DFT results

crystal & symmetry & system & theory & result \\
\hline
C2MgSc2 & P-6m2 & +1% biaxial strain in the (0001) plane, other dimensions held & GGA-PBE & mean NN distance 2.211 angstrom; minimum first-shell coordination distance d_min of Sc 2.168 angstrom; maximum first-shell Sc–neighbour separation r_max 2.501 angstrom \\
Mo & P63/mmc & - & GGA-PBEsol & N(E) within ~0.2 eV of EF 1.278 states/eV per atom \\